First-principles data

At the PBEsol level, vanadium incorporated on the Sc sublattice (next to 4 As and 2 S) in Sc₄As₃S [Cmmm, no. 65] (1-in-16 replacement) shows a substitution energy E_sub of 2.82 eV.